the gas-phase ligand exchange NbH2Cl3 + BH3 → NbH3Cl2 + BH2Cl; ωB97X-D3(BJ); internuclear separation of the reacting Nb–Cl bond in the first reactant: 2.30 angstrom; Mayer bond order of the first reactant's reacting niobium–chlorine bond: 1.08; Nb Hirshfeld charge (first reactant): 0.67 e; reacting B-H bond distance in reactant 2: 1.20 angstrom; Mayer bond order (MBO) of the reactive B–H bond in the second reactant: 0.98; Hirshfeld charge on B in the second reactant: 0.18 e
the product complex of the gas-phase ligand exchange Nb(CH3)Cl4 + Al(CH3)3 → Nb(CH3)2Cl3 + Al(CH3)2Cl, singlet; ωB97X-D3(BJ); scissile Nb–Cl bond distance: 2.60 angstrom; Nb-Cl Mayer bond order (bond broken by the reaction): 0.59; scissile Al–C bond distance: 3.51 angstrom; Al-C Mayer bond order (bond broken by the reaction): 0.00; Nb–C distance (bond formed in the reaction): 2.13 angstrom; MBO of the Nb–C bond that forms in the reaction: 1.17
NbCl4I + HI → NbCl3I2 + HCl TS (protolysis, gas phase), along the singlet reaction coordinate; ωB97X-D3(BJ); breaking Nb–Cl bond length: 2.54 angstrom; bond order (Mayer) of the Nb–Cl bond undergoing cleavage: 0.69; breaking H–I bond length: 1.81 angstrom; bond order (Mayer) of the H–I bond undergoing cleavage: 0.56; r(Nb–I) for the bond being formed: 2.95 angstrom; Nb–I Mayer bond order (forming bond): 0.65